First-principles data

removal of one neutral bromine atom from gaseous CH₂Br⁻ to leave CH₂⁻ by ωB97M-V//ωB97X-D3(BJ) (remark: not checked against measurements) => E_diss at 0 K 3.60 eV
the gas-phase dissociation ZrCpBr⁺ → ZrCp + Br⁺ by ωB97M-V//ωB97X-D3(BJ) (remark: not checked against measurements; a ground state's spin is unsure) => E_diss at 0 K 10.40 eV
the gas-phase dissociation SiCpMe2⁻ → SiCpMe + CH3⁻ by ωB97M-V//ωB97X-D3(BJ) (remark: not checked against measurements) => E_diss at 0 K 3.29 eV
gas-phase dissociation Te(vinyl)Cl⁻ → TeCl + C2H3⁻ by ωB97M-V//ωB97X-D3(BJ) (remark: not checked against measurements) => E_diss at 0 K 3.50 eV
GaCl⁺ formation from gaseous GaOCl⁺ by neutral loss of O by ωB97M-V//ωB97X-D3(BJ) (remark: not checked against measurements) => E_diss at 0 K 2.81 eV
the gas-phase dissociation TaO2I⁻ → TaO2 + I⁻ by ωB97M-V//ωB97X-D3(BJ) (remark: not checked against measurements) => E_diss at 0 K 3.06 eV
gas-phase unimolecular decomposition of the CoCl₂(NH₂) cation to the CoCl₂ cation and neutral NH₂ by ωB97M-V//ωB97X-D3(BJ) (remark: not checked against measurements) => E_diss at 0 K 2.27 eV
the gas-phase dissociation ZrClBr3⁻ → ZrBr3⁻ + Cl by ωB97M-V//ωB97X-D3(BJ) (remark: not checked against measurements; a ground state's spin is unsure) => E_diss at 0 K 5.15 eV
H₂O loss from the weakly bound gas-phase complex InCl₃(OH₂)⁻ to give InCl₃⁻ by ωB97M-V//ωB97X-D3(BJ) (remark: not checked against measurements) => E_diss at 0 K 0.38 eV
B(NH₂)⁺ formation from gaseous BH(NH₂)⁺ by neutral loss of H by ωB97M-V//ωB97X-D3(BJ) (remark: not checked against measurements) => E_diss at 0 K 5.11 eV
gas-phase dissociation Ti(NHMe)(OMe)3⁻ → Ti(OMe)3⁻ + NHMe by ωB97M-V//ωB97X-D3(BJ) (remark: not checked against measurements) => E_diss at 0 K 3.44 eV
gas-phase dissociation HfI(NMe2)⁺ → HfI⁺ + NMe2 by ωB97M-V//ωB97X-D3(BJ) (remark: not checked against measurements; spin-contaminated) => E_diss at 0 K 4.38 eV
NbF₂Cl₂⁺ formation from gaseous NbF₂Cl₃⁺ by neutral loss of Cl by ωB97M-V//ωB97X-D3(BJ) (remark: not checked against measurements) => E_diss at 0 K 0.59 eV
gas-phase dissociation GeH3(iBu)⁺ → GeH3⁺ + iBu by ωB97M-V//ωB97X-D3(BJ) (remark: not checked against measurements) => E_diss at 0 K 1.86 eV
removal of one neutral chlorine atom from gaseous MoCl₂(OH)⁻ to leave MoCl(OH)⁻ by ωB97M-V//ωB97X-D3(BJ) (remark: not checked against measurements) => E_diss at 0 K 4.57 eV
the gas-phase dissociation Al(GeH3)Cl2⁺ → AlCl2 + GeH3⁺ by ωB97M-V//ωB97X-D3(BJ) (remark: not checked against measurements) => E_diss at 0 K 1.43 eV
the gas-phase dissociation ClNO2⁻ (much stretched) → NO2⁻ + Cl by ωB97M-V//ωB97X-D3(BJ) (remark: not checked against measurements) => E_diss at 0 K 1.74 eV
O⁻ formation from gas-phase RuO₂F⁻ by neutral loss of RuOF by ωB97M-V//ωB97X-D3(BJ) (remark: not checked against measurements; unsure, as CCSD(T) disagrees; a ground state's spin is unsure) => E_diss at 0 K 6.03 eV
the gas-phase dissociation Zr(NHMe)4⁻ → Zr(NHMe)3⁻ + NHMe by ωB97M-V//ωB97X-D3(BJ) (remark: not checked against measurements; more diffuse functions might bind the anion more; the ion is at best metastable) => E_diss at 0 K 3.28 eV
the gas-phase dissociation FeH2(CO)4⁻ (rearranged) → FeH(CO)4⁻ + H by ωB97M-V//ωB97X-D3(BJ) (remark: not checked against measurements; far from the other functionals; the double hybrid and the other functionals disagree) => E_diss at 0 K 0.89 eV
gas-phase dissociation InMe(OH)⁻ → In(OH)⁻ + CH3 by ωB97M-V//ωB97X-D3(BJ) (remark: not checked against measurements) => E_diss at 0 K 2.27 eV
the gas-phase dissociation MoO2Cl(OMe)⁻ → MoO2(OMe)⁻ + Cl by ωB97M-V//ωB97X-D3(BJ) (remark: not checked against measurements) => E_diss at 0 K 4.38 eV
SiH + O⁺ dissociation channel of the isolated, rearranged Si(O)H⁺ ion by ωB97M-V//ωB97X-D3(BJ) (remark: not checked against measurements) => E_diss at 0 K 13.75 eV
the gas-phase dissociation BaF2⁺ → BaF⁺ + F by ωB97M-V//ωB97X-D3(BJ) (remark: not checked against measurements) => E_diss at 0 K 0.67 eV